Calculated properties

r2SCAN run on Ni substitution for Si at the Σ11 (113)[1-10] symmetric tilt GB in fluorite CoSi2, solute concentration at the boundary of 1 atom/0.94 nm² (remark: not checked against measurements) finished: E_seg at the most stable segregation site, relative to a substitutional site in bulk CoSi2 (negative if bound) = -1.45 eV